Simulation summary

ScPt2Si in #63 by isotropic Eliashberg theory in r2SCAN => isotropic Eliashberg Tc (r2SCAN) 0.0 K
ordered Sn0.5Ge0.5Te in #160 by r2SCAN+rVV10 => E_f -0.16 eV/atom
Ta5N6 in #193 by r2SCAN meta-GGA => magnetization M 0.00 Bohr magnetons per atom
Y4Bi3O6F9 in Pc, temperature: 300 by HSE06 hybrid DFT => Γ_4ph/Γ_total of heat-carrying modes (300 K, BTE, HSE06) 10.9 %, MFP below which phonons contribute 50% of κ_lat at 300 K (HSE06, BTE) 8.5 nm
MnPo in #216 by r2SCAN+rVV10 => density 6.46 g/cc, energy relative to competing phases 44 meV/atom, cohesion energy 3.19 eV/atom
Sc4N3 in Cmmm by r2SCAN meta-GGA => modulus of rigidity 118 GPa, Young's modulus (Y) 286 GPa
Mg2SnS2Cl4 in P-3m1 by r2SCAN+rVV10 => atomic volume 22.6 Å3/atom
HgAl2SiAs4 in #121 by r2SCAN+rVV10 => E_f -0.32 eV/atom
KZn2ScO4 in #166 by r2SCAN meta-GGA => density 4.55 g/cc, energy relative to competing phases 9 meV/atom, cohesion energy 4.72 eV/atom
FeCo2B in #62 by r2SCAN meta-GGA => bulk modulus B 233 GPa
LuSbTe3 in #166, temperature: 600, bands: hse06, carriers: holes, doping: 19 by AMSET without the carriers' screening of phonons (r2SCAN's bands fitted to HSE06's, with spin-orbit coupling) => p-type Seebeck coefficient S (10¹⁹ cm⁻³, 600 K, AMSET) 391 μV/K, (S²σ)_max for hole doping (AMSET, T = 600 K) 9.6 μW/(cm K²), peak thermoelectric power factor (PF) for holes along the most favorable axis calculated with AMSET at 600 K 14.4 μW/(cm K²), AMSET p-type PF_best/PF_worst at 600 K and the optimal doping for the best axis 39.9, figure of merit zT at 600 K and optimal hole doping, using an assumed value of κl 0.45
Li17Mg5Pd7Ge7Te4 in #160 by r2SCAN+rVV10 => atomic volume 16.7 Å3/atom